Calculated properties

- Rb3TlCl4 (I4/mmm), -3% biaxial strain in the (100) plane: DFT (r2SCAN) orientationally averaged electronic relative permittivity εr,∞ 2.735, static refractive index n(0) averaged over directions 1.654
- CsRbNa2ZrTiO6 (Amm2): HLE16 orientationally averaged electronic relative permittivity εr,∞ 2.918, static refractive index n(0) averaged over directions 1.708
- CsZnCdBO3Cl2 (R3): r2SCAN+D3(BJ) orientationally averaged electronic relative permittivity εr,∞ 2.438, static refractive index n(0) averaged over directions 1.561, optical anisotropy Δn (ne − no) -0.005
- tetragonal BaF5Sc (P4/mmm): DFT (LDA) orientationally averaged electronic relative permittivity εr,∞ 2.955, static refractive index n(0) averaged over directions 1.719, optical anisotropy Δn (ne − no) -0.051
- MgLuNO (P4/mmm): DFT (PBEsol) (remark: doubtful) orientationally averaged electronic relative permittivity εr,∞ 8.482, static refractive index n(0) averaged over directions 2.912
- rhombohedral Mg4NaSb3 (R-3m): DFT (PBEsol) (remark: doubtful) orientationally averaged electronic relative permittivity εr,∞ 10.93, direction-averaged lattice contribution to the thermal conductivity at 300 K 1.704 W/m-K, κL perpendicular to c at 300 K 2.103 W/m-K, c-axis lattice thermal conductivity at 300 K 0.905 W/m-K, isotropic average of the lattice thermal conductivity tensor at 300 K in the absence of isotopic disorder 1.714 W/m-K, static refractive index n(0) averaged over directions 3.306
- tetragonal CdMgSSe (I4_1md): DFT (PBEsol) (remark: doubtful) orientationally averaged electronic relative permittivity εr,∞ 8.224, static refractive index n(0) averaged over directions 2.868
- trigonal Ag2AlO4Sc (P-3m1), (1+1) SL: DFT (PBEsol) orientationally averaged electronic relative permittivity εr,∞ 6.058, direction-averaged lattice contribution to the thermal conductivity at 300 K 18.60 W/m-K, κL perpendicular to c at 300 K 16.91 W/m-K, isotropic average of the lattice thermal conductivity tensor at 300 K in the absence of isotopic disorder 18.72 W/m-K, static refractive index n(0) averaged over directions 2.461
- Zn2Hf2S5O (P1): DFT (r2SCAN) orientationally averaged electronic relative permittivity εr,∞ 7.185, static refractive index n(0) averaged over directions 2.680
- ZnMoO4 (I41/a): DFT (PBEsol) orientationally averaged electronic relative permittivity εr,∞ 5.588, static refractive index n(0) averaged over directions 2.364, optical anisotropy Δn (ne − no) -0.198
- tetragonal O6PbSnTi2 (I4mm): DFT (PBEsol) orientationally averaged electronic relative permittivity εr,∞ 6.806, static refractive index n(0) averaged over directions 2.609
- tetragonal BKO2 (I-42d): SOGGA orientationally averaged electronic relative permittivity εr,∞ 3.131, static refractive index n(0) averaged over directions 1.770, optical anisotropy Δn (ne − no) -0.008 [experiment: BKO2 (R-3c): refractive index = 1.45 (at 589 nm, least principal value)]
- trigonal B6PSb5 (P31m), +3% [11-20]/[0001] shear strain: DFT (r2SCAN) (remark: doubtful) orientationally averaged electronic relative permittivity εr,∞ 10.57, static refractive index n(0) averaged over directions 3.252
- cubic BaLa2S4 (Fd-3m): DFT (PBEsol) orientationally averaged electronic relative permittivity εr,∞ 5.012, static refractive index n(0) averaged over directions 2.239, optical anisotropy Δn (ne − no) 0.000
- Cs2LaBiTe4 (P2/m): r2SCAN+D4 orientationally averaged electronic relative permittivity εr,∞ 7.146, static refractive index n(0) averaged over directions 2.673
- Rb2NaAgTiS4 (C222), on the lattice of Rb2NaAgTiSe4: DFT (r2SCAN) orientationally averaged electronic relative permittivity εr,∞ 3.484, static refractive index n(0) averaged over directions 1.867